pair of neutral W and Bi atoms in vacuum, lab energies for W on stationary Bi, classical scattering off the repulsive wall of the lowest electronic state found by scalar-relativistic r2SCAN (remark: not checked against measurements) → nuclear stopping cross section (at 188 eV) 574 eV Å², nuclear stopping cross section (at 564 eV) 1120 eV Å², nuclear stopping cross section (at 1880 eV) 2180 eV Å², nuclear stopping cross section (at 5639 eV) 3790 eV Å²